Calculated properties

Formula  Space group  System  Functional  Result
tetragonal Ruddlesden-Popper Sr3Hf2O7  I4/mmm  (001) in-plane biaxial strain of -0.8%  MACE-MPA-0+D3(BJ) (machine-learned potential)  average volume per atom 14.5 Å³/atom
1T-TiSe2  P-3m1  -0.8% biaxial strain in the (0001) plane  PBE+D3(BJ)  strain component in the direction normal to (0001) 0.435 %
InGa5P6  Cm  -  HSE06@PBE  calculated direct band gap 2.232 eV
W3MoO12  I4mm  (001) in-plane biaxial strain of -3%  r²SCAN  calculated bandgap 0.67 eV
Pd2Ni2GeSi3  Pm  -  GGA-PBE  density of states within about 0.2 eV of the Fermi energy 0.298 states/eV per atom
HfPtSi  Pnma  -  TPSS  calculated bandgap 0.00 eV
AuBiO2  P4mm  -  PBE+D3(BJ)  formation energy -0.35 eV per atom
HgBa2Ca2Zn3O8  P4/mmm  -  GGA-PBEsol  density of states within about 0.4 eV of the Fermi energy 0.133 states/eV per atom
Cs2S3  Cmc21  -  LDA  effective mass of electrons 0.60 mₑ
Fe6PtNi5  P4/mmm  -0.8% [110] uniaxial strain  PET-OMat-S (machine-learned potential)  average volume per atom 11.7 Å³/atom
Li2TaNbO6  C2  +1% uniaxial strain along [010]  SevenNet-l3i5+D3(BJ) (machine-learned potential)  E_strained − E_unstrained 0.575 meV per atom; longitudinal stress in uniaxial tension (+) or compression (−) 1.547 GPa
tetragonal SrSnO3  I4/mcm  -  GGA-PBE  lowest optical phonon frequency at Γ (imaginary shown as negative) -89.92 cm-1